Q: What does a dielectric-dependent hybrid+SOC give for the interface of SrxCa1−xSnO3 (x = 0.5) with La0.5Y0.5Ga0.5Sc0.5O3, strained to La0.5Y0.5Ga0.5Sc0.5O3 (001) (remark: this method failed a lab check: barrier for electrons)?
A: The CBO (La0.5Y0.5Ga0.5Sc0.5O3 relative to Sr0.5Ca0.5SnO3) is 2.466 eV.

Q: What does HSE06+SOC give for the interface of Si1−xGex (x = 0.15625) with Si1−xGex (x = 0.5), strained to Si0.5Ge0.5 (110)?
A: The CBO (Si0.5Ge0.5 relative to Si0.84375Ge0.15625) is 0.214 eV, the VBO (Si0.84375Ge0.15625 relative to Si0.5Ge0.5) is -0.207 eV, the computed Eg(Si0.84375Ge0.15625) is 0.984 eV and the computed Eg(Si0.5Ge0.5) is 0.991 eV.

Q: What does HSE06+SOC give for the interface of AlAs with Zn0.5Mg0.5S0.875Te0.125, strained to Ge (110) (remark: this method failed a lab check: barrier for electrons)?
A: The CBO (Zn0.5Mg0.5S0.875Te0.125 relative to AlAs) is 0.088 eV.

Task: estimate the HSE06+SOC result for the interface of GaAs1−xPx (x = 0.875) with Al0.125Ga0.875As0.625P0.375, strained to GaAs0.125P0.875 (001).
Answer: CBO (Al0.125Ga0.875As0.625P0.375 relative to GaAs0.125P0.875) -0.063 eV, VBO (GaAs0.125P0.875 relative to Al0.125Ga0.875As0.625P0.375) -0.295 eV, computed Eg(GaAs0.125P0.875) 2.149 eV and computed Eg(Al0.125Ga0.875As0.625P0.375) 1.791 eV

Q: What does HSE06+SOC give for the interface of InP with InAs1−xPx (x = 0.0625), strained to InP (110)?
A: The CBO (InAs0.9375P0.0625 relative to InP) is -0.362 eV, the VBO (InP relative to InAs0.9375P0.0625) is -0.596 eV, the computed Eg(InP) is 1.384 eV and the computed Eg(InAs0.9375P0.0625) is 0.426 eV.

Q: What does HSE06+SOC give for the interface of InxGa1−xSb (x = 0.75) with In0.6875Al0.25Ga0.0625Sb, strained to In0.8125Al0.1875Sb (001) (remark: a layer has next to no gap)?
A: The CBO (In0.6875Al0.25Ga0.0625Sb relative to In0.75Ga0.25Sb) is 0.301 eV, the VBO (In0.75Ga0.25Sb relative to In0.6875Al0.25Ga0.0625Sb) is 0.120 eV, the computed Eg(In0.75Ga0.25Sb) is 0.015 eV and the computed Eg(In0.6875Al0.25Ga0.0625Sb) is 0.436 eV.

Q: What does HSE06+SOC give for the interface of AlxGa1−xP (x = 0.375) with InxGa1−xP (x = 0.1875), strained to Al0.375Ga0.625P (001)?
A: The CBO (In0.1875Ga0.8125P relative to Al0.375Ga0.625P) is 0.169 eV, the VBO (Al0.375Ga0.625P relative to In0.1875Ga0.8125P) is -0.310 eV, the computed Eg(Al0.375Ga0.625P) is 2.235 eV and the computed Eg(In0.1875Ga0.8125P) is 2.095 eV.

Task: estimate the HSE06+SOC result for the interface of GaSb with In0.5Ga0.5As0.625Sb0.375, strained to GaSb (001).
Answer: CBO (In0.5Ga0.5As0.625Sb0.375 relative to GaSb) -0.622 eV, VBO (GaSb relative to In0.5Ga0.5As0.625Sb0.375) 0.249 eV, computed Eg(GaSb) 0.589 eV and computed Eg(In0.5Ga0.5As0.625Sb0.375) 0.216 eV